Calculated properties

- NiVReO₆ [P4₂nm], share: 15: HSE06 with 15% exact exchange band gap by HSE06 with 15% exact exchange 0.44 eV
- KFeTe₂ [C2/m], share: 15: HSE06 with 15% exact exchange band gap by HSE06 with 15% exact exchange 0.99 eV